Computed values

crystal, system, functional, remark, result
the reaction Al(C2H5)2* → Al(C2H5)* + C2H5* on Al/Ni-terminated NiAl(110), -, RPBE//rev-vdW-DF2, the saddle has no imaginary mode on a rigid slab, activation energy (Ea) relative to the adsorbed reactant state 0.61 eV
the gas-phase dissociative ionization e⁻ + Rh(MeCp)(C2H4)2 → Rh(C2H4)2⁺ + MeCp + 2 e⁻, -, ωB97M-V//ωB97X-D3(BJ), not checked against measurements; a ground state's spin is unsure, thermodynamic threshold energy at 0 K 10.27 eV
gas-phase DEA reaction TeHBr + e⁻ → TeH⁻ + Br, -, PBE0-D3(BJ)//ωB97X-D3(BJ), not checked against measurements, thermodynamic threshold energy at 0 K 0.11 eV
O-site F dopant in amorphous InGaZnO (In/Ga/Zn = 2/1/1), "O site, original bond lengths 1.98 Å (Zn) and 2.07, 2.15, 2.28 Å (In)", HISS, a learned potential made the glass; not checked against measurements; one site in one model, trap depth Ec − Et (-/+) -0.25 eV
unmodified Cu2O (111) surface, "ordered monolayer of the carboxylic acid C11H5F17O2 (R-COOH → RCOO* + H*, R = 1H,1H,2H,2H-perfluorodecyl, H* on a surface anion)", BEEF-vdW on rev-vdW-DF2 geometries, "not checked against measurements; a non-stoichiometric surface may be more stable; a small difference, which magnifies errors; at one density or more, protons moved, so the layer isn't quite the equation's product; at one density or more, includes a rearrangement of the surface; at one density or more, the reference surface relaxed to a lower form", "incremental reaction energy per added molecule (1.61 → 2.15 nm⁻², negative if exothermic) -2.3 eV"
third intermediate in the aqueous cleavage of the Si-N bond of Si(NH2)2-NH in the ring Si(NH2)2NH(SiH2NH)2 (a cluster model of silicon nitride) by OH⁻, "3 further explicit waters, etchant at 1 mol/L, associative path; at this point: adduct", B3LYP-D4/C-PCM, -, interatomic distance r(Si-N) for the bond to the departing group 1.951 angstrom; new Si–O bond length 1.660 angstrom; bond angle between the newly attached and departing groups 93 °
gas-phase reaction [Ga(SiH3)3]2 → 2 Ga(SiH3)3, -, a collision-limit estimate on ωB97M(2)//PBE0-D3(BJ), not checked against measurements; at the collision or kT/h limit, log10 of an upper bound on the high-pressure rate constant in s⁻¹ at 300 °C 13.1; log10 of an upper bound on the high-pressure rate constant in s⁻¹ at 400 °C 13.1
"SiF2 on unpassivated, bare W(110)", molecularly adsorbed at 0.88 per nm², vdW-DF2, -, closest bonding distance of adsorbate Si to surface W 2.57 angstrom